Calculated properties

- AuAlS2 (P3m1): PET-OMat-S+D3(BJ) (machine-learned potential) average volume per atom 18 Å^3/atom
- Ta2Ru3Al (#65): r2SCAN meta-GGA average volume per atom 15 Å^3/atom